Calculated properties

| Formula | Space group | measured | Functional | Shear modulus [GPa] | Young's modulus [GPa] |
|---|---|---|---|---|---|
| C54 TiSi2 | No. 70 | shear modulus = 115 GPa, Young's modulus = 272 GPa (293 K) | r2SCAN meta-GGA | 123 | 290 |